Computed values

Boltzmann equation in r2SCAN run on Na2AuP [P63/mmc] finished: average frequency-normalised phonon linewidth at 300 K (Boltzmann transport, r2SCAN) = 6.30 %
Boltzmann equation in r2SCAN run on Al₃CrO₆ [R3, no. 146], temperature: 300, grain: 20 finished: average frequency-normalised phonon linewidth at 300 K (Boltzmann transport, r2SCAN) = 0.71 %, relative coherence contribution to the lattice thermal conductivity at 300 K (BTE, r2SCAN) = 1.26 %
Boltzmann equation in r2SCAN run on As₄B₅P [I-4m2, no. 119], temperature: 300 finished: average frequency-normalised phonon linewidth at 300 K (Boltzmann transport, r2SCAN) = 0.07 %, relative coherence contribution to the lattice thermal conductivity at 300 K (BTE, r2SCAN) = 0.03 %
Boltzmann equation in r2SCAN+rVV10 run on K₂MnO₇V₂ [P-42₁m, no. 113], temperature: 300 finished: average frequency-normalised phonon linewidth at 300 K (Boltzmann transport, r2SCAN) = 7.51 %, relative coherence contribution to the lattice thermal conductivity at 300 K (BTE, r2SCAN) = 43.69 %
Boltzmann equation in r2SCAN run on CaO₆PtSn₂ [Cmmm, no. 65], temperature: 300 finished: average frequency-normalised phonon linewidth at 300 K (Boltzmann transport, r2SCAN) = 1.20 %, relative coherence contribution to the lattice thermal conductivity at 300 K (BTE, r2SCAN) = 1.00 %
Boltzmann equation in r2SCAN run on Mg₂O₉Ta₂V₂ [P-3c1, no. 165], temperature: 300 finished: average frequency-normalised phonon linewidth at 300 K (Boltzmann transport, r2SCAN) = 1.78 %, relative coherence contribution to the lattice thermal conductivity at 300 K (BTE, r2SCAN) = 5.95 %
Boltzmann equation in r2SCAN+rVV10 run on AsGe₂In [Pmm2, no. 25], temperature: 300 finished: average frequency-normalised phonon linewidth at 300 K (Boltzmann transport, r2SCAN) = 0.74 %, relative coherence contribution to the lattice thermal conductivity at 300 K (BTE, r2SCAN) = 1.16 %
Boltzmann equation in r2SCAN+rVV10 run on AlTe₂Tl [I4/mcm, no. 140], temperature: 300 finished: average frequency-normalised phonon linewidth at 300 K (Boltzmann transport, r2SCAN) = 9.62 %
Boltzmann equation in r2SCAN run on Ba2Si5N8 [Pmn21], temperature: 300 finished: average frequency-normalised phonon linewidth at 300 K (Boltzmann transport, r2SCAN) = 0.74 %, relative coherence contribution to the lattice thermal conductivity at 300 K (BTE, r2SCAN) = 4.63 %
Boltzmann equation in r2SCAN+rVV10 run on Ag₂BaSe₂ [Pnma, no. 62], temperature: 300 finished: average frequency-normalised phonon linewidth at 300 K (Boltzmann transport, r2SCAN) = 10.41 %
Boltzmann equation in r2SCAN run on Cu₂PbS₄Si [P3₁21, no. 152], temperature: 300 finished: average frequency-normalised phonon linewidth at 300 K (Boltzmann transport, r2SCAN) = 10.77 %
Boltzmann equation in r2SCAN run on Be₅PtTe₆ [P4₂/mmc, no. 131], temperature: 300 finished: average frequency-normalised phonon linewidth at 300 K (Boltzmann transport, r2SCAN) = 0.29 %, relative coherence contribution to the lattice thermal conductivity at 300 K (BTE, r2SCAN) = 0.92 %
Boltzmann equation in r2SCAN run on MoBe2C2 [P63/mmc], temperature: 300 finished: average frequency-normalised phonon linewidth at 300 K (Boltzmann transport, r2SCAN) = 0.30 %, relative coherence contribution to the lattice thermal conductivity at 300 K (BTE, r2SCAN) = 0.00 %
Boltzmann equation in r2SCAN+rVV10 run on Cu₃Te₄V [I-4c2, no. 120], temperature: 300 finished: average frequency-normalised phonon linewidth at 300 K (Boltzmann transport, r2SCAN) = 9.98 %
Boltzmann equation in r2SCAN run on B₂Cs₅O₁₀ScW [P2₁, no. 4], temperature: 300 finished: average frequency-normalised phonon linewidth at 300 K (Boltzmann transport, r2SCAN) = 25.53 %
Boltzmann equation in r2SCAN+rVV10 run on In₂Se₃ [C2, no. 5], temperature: 300 finished: average frequency-normalised phonon linewidth at 300 K (Boltzmann transport, r2SCAN) = 8.34 %
Boltzmann equation in r2SCAN run on AlCr(BO3)2 [C2/m], temperature: 300, grain: 20 finished: average frequency-normalised phonon linewidth at 300 K (Boltzmann transport, r2SCAN) = 0.70 %, relative coherence contribution to the lattice thermal conductivity at 300 K (BTE, r2SCAN) = 0.67 %
Boltzmann equation in r2SCAN run on O₃PbTe [P2₁/c, no. 14] finished: average frequency-normalised phonon linewidth at 300 K (Boltzmann transport, r2SCAN) = 9.10 %
Boltzmann equation in r2SCAN run on Gd₂H₃O₃Y [Imm2, no. 44], temperature: 300 finished: average frequency-normalised phonon linewidth at 300 K (Boltzmann transport, r2SCAN) = 1.31 %, relative coherence contribution to the lattice thermal conductivity at 300 K (BTE, r2SCAN) = 1.12 %
Boltzmann equation in r2SCAN run on BiTa3S6 [P-62m], temperature: 300 finished: average frequency-normalised phonon linewidth at 300 K (Boltzmann transport, r2SCAN) = 0.73 %, relative coherence contribution to the lattice thermal conductivity at 300 K (BTE, r2SCAN) = 2.50 %
Boltzmann equation in r2SCAN+rVV10 run on Mg₃S₄V [P4/mmm, no. 123], temperature: 300, grain: 20 finished: average frequency-normalised phonon linewidth at 300 K (Boltzmann transport, r2SCAN) = 1.06 %, relative coherence contribution to the lattice thermal conductivity at 300 K (BTE, r2SCAN) = 2.25 %
Boltzmann equation in r2SCAN run on BrClCsInO₃Te [P-1, no. 2], temperature: 300 finished: average frequency-normalised phonon linewidth at 300 K (Boltzmann transport, r2SCAN) = 9.02 %
Boltzmann equation in r2SCAN run on Ag₂SiTe₃ [Cc, no. 9], temperature: 300 finished: average frequency-normalised phonon linewidth at 300 K (Boltzmann transport, r2SCAN) = 8.68 %
Boltzmann equation in r2SCAN+rVV10 run on Mg3VSe4 [Pm-3m], temperature: 300 finished: average frequency-normalised phonon linewidth at 300 K (Boltzmann transport, r2SCAN) = 1.80 %, relative coherence contribution to the lattice thermal conductivity at 300 K (BTE, r2SCAN) = 2.00 %